DFT results

We ran HSE06 hybrid DFT on CsCu2VTe4 (cesium copper vanadium telluride) (Pma2, orthorhombic) and found that its computed energy band gap is 1.06 eV.
We ran G0W0 with spin-orbit coupling on CsNbTeO6 (P312) and found that its computed energy band gap is 4.33 eV.
We ran r2SCAN meta-GGA on Nb12NiSi5 (niobium nickel silicide) (I422, tetragonal) and found that its computed energy band gap is 0.00 eV.
When Ba3VO5 (barium vanadium oxide) (P4/ncc, tetragonal) is calculated with HSE06 hybrid DFT, the computed energy band gap is 2.52 eV.
When K2Ba3Hf2O5ClF5 (P4/nmm, tetragonal) is calculated with HSE06 hybrid DFT, the computed energy band gap is 4.71 eV.
We ran HSE06 hybrid DFT on LaYI2Cl4 (C2) and found that its computed energy band gap is 4.71 eV.
When Sr2Zr3O8 (strontium zirconium oxide) (C2/m, monoclinic) is calculated with HSE06 hybrid DFT, the computed energy band gap is 5.51 eV.
When OsW7O24 (osmium tungsten oxide) (P1, triclinic) is calculated with HSE06 hybrid DFT, the computed energy band gap is 1.18 eV.